| formula | case | theory | remark | filled H KS level vs. CBM, -1 charge state [eV] |
|---|---|---|---|---|
| amorphous indium scandium oxide (In:Sc = 5:1 in atomic ratio) with interstitial hydrogen | site-averaged (3 sites), 3 In around each site | HSE | a learned potential made the glass; probably too shallow; leaves out levels buried in the valence band | -2.18 |